Task: estimate the HSE06-D3(BJ)//r2SCAN+rVV10 result for the reaction Zr* + F* + H2(g) → ZrH* + HF(g) at a top Zr atom (originally bonded to 6 F) on ZrF4 (β polymorph), (100) surface (surface unit cell of 1.54 nm²) (remark: not checked against measurements).
Answer: ligand uptake energy (negative = exothermic) 2.09 eV

Q: What does HSE06-D3(BJ)//r2SCAN+rVV10 give for the reaction Hf* + F* + SiBr4(g) → HfBr* + SiFBr3(g) at a top Hf atom (originally bonded to 6 F) on HfOF2 in the amorphous phase (surface unit cell of 1.39 nm²) (remark: not checked against measurements; one site of one small amorphous model)?
A: The ligand uptake energy (negative = exothermic) is -0.26 eV.